Computed values

[PET-OMat-S (machine-learned potential)] rhombohedral Ca2CoRh3 (space group #166): bulk modulus = 107 GPa
[hybrid DFT (HSE06)] orthorhombic ruthenium monophosphide (space group #71): bulk modulus = 242 GPa
[DFT (r2SCAN)] cubic TiMnFe4 (space group #216) (remark: doubtful): lattice constant a = 6.766 Å, density = 6.995 g/cm³, mean distance to the nearest neighbour = 2.521 Å
[DFT (PBEsol)] tetragonal La3Co2O7 (space group #139) (remark: doubtful): density of states within about 0.4 eV of the Fermi level = 0.459 states/eV per atom, spin polarisation near the Fermi level = -58.57 %, largest spin moment on one atom = 1.171 μB
[hybrid DFT (HSE06)] monoclinic Cu4ZnHgSn2Se6Te2 (space group #8), +3% uniaxial strain along [010]: theoretical band gap = 0.4 eV
[mBEEF] trigonal Ti3S2Se4 (space group #156): density of states within about 0.2 eV of the Fermi level = 0.186 states/eV per atom
[HSE06+D3(BJ)] monoclinic Sn2VSe5S (space group #8): net magnetic moment = 0.1 μB per atom
[DFT (PBEsol)] monoclinic RbSc5Te4Se4 (space group #8), +2.4% biaxial strain in the (001) plane: energy relative to the unstrained cell = 6.588 meV/atom, mean in-plane stress, positive in tension = 1.588 GPa
[PET-OMat-S (machine-learned potential)] tetragonal PtAg3 (space group #139): shear modulus (Hill average) = 33.88 GPa, Young's modulus (Hill average) = 92.87 GPa, elastic constant C11 = 146.7 GPa, elastic constant C12 = 101.4 GPa, elastic constant C13 = 109.4 GPa, elastic constant C33 = 141.6 GPa
[DFT (PBEsol)] cubic Cr2AuSe4 (space group #227), spins parallel: net magnetic moment = 0.8 μB per atom
[HSE12s+SOC] monoclinic IrNiCu2 (space group #12), -2% biaxial strain in the (100) plane: density of states within about 0.2 eV of the Fermi level = 0.319 states/eV per atom, mean Fermi velocity = 5.790 10⁵ m/s
[rVV10] triclinic C54H58Sn2 (space group #2): theoretical smallest direct gap = 0.700 eV
[DFT (r2SCAN)] tetragonal AuAlS2 (space group #122): mean electron effective mass = 0.20 electron masses
[DFT (r2SCAN)] CuCrTe2 (space group Cm) (remark: not the ground state): density = 6.461 g/cm³, mean distance to the nearest neighbour = 2.585 Å, lattice constant a = 7.010 Å, lattice constant b = 4.071 Å, lattice constant c = 7.085 Å, β of the conventional cell = 109.5 °
[MACE-MPA-0 (machine-learned potential)] tetragonal Mn2NiMg3 (space group #123): lowest optical phonon at the zone centre (negative if imaginary) = 104.8 cm⁻¹
[DFT (r2SCAN)] tetragonal LiTiSn2O6 (space group #87): volume = 11 Å³ per atom